Computed values

DFT-r2SCAN predicts that Mn₂B₂Ge in No. 65 has a total magnetic moment per atom of 0.78 Bohr magnetons per atom. DFT-r2SCAN gives Pd₂Al in No. 194 a B0 of 176 GPa. DFT-r2SCAN gives CaTiN₂O₈ in No. 147 a C13 of 50.19 GPa, a C33 of 114.3 GPa, a C44 of 44.51 GPa, a ν_VRH of 0.239, a speed of sound (longitudinal, polycrystalline) of 6.631 km s⁻¹ and an aggregate shear-wave velocity VS of 3.881 km s⁻¹. PET-OMat-S (machine-learned potential) gives Zr4Se3S in C2 a Hill-averaged shear modulus GH of 71.27 GPa, a Young's modulus E in the Hill approximation of 178.4 GPa, a ν_VRH of 0.252, a speed of sound (longitudinal, polycrystalline) of 5.670 km s⁻¹, an aggregate shear-wave velocity VS of 3.265 km s⁻¹ and a Debye temperature ΘD from the average sound velocity of 399.8 K.